DFT results

When Y2Ir4CuGa3 (P-4m2) is calculated with r2SCAN (remark: metallic, and in good metals electrons carry most of the heat), the B/G is 4.99, the longitudinal wave speed cL is 4.17 km/s, the shear sound velocity is 1.66 km/s, the average sound speed v_avg is 1.88 km/s, the Debye temperature is 215 K and the lower limit of lattice thermal conductivity is 0.62 W/(m K).
We ran r2SCAN on Ca4Ge5Si2 (P2/m) and found that its EFG tensor eigenvalue Vzz for Si is -1.31 ×10²¹ V/m² and its asymmetry parameter of the electric field gradient at Si is 0.85.